First-principles data

[DFT (LDA)] monoclinic TiMo(110) surface [C2/m, #12], t_film = 3.9 Å: average DOS within approximately ±0.2 eV of the Fermi level = 0.899 states/eV per atom